Simulation summary

Ti2CrIr (P4/mmm) / r2SCAN / site moments (Ti) -0.36 μB / site moments (Cr) 1.63 μB / site moments (Ir) 0.08 μB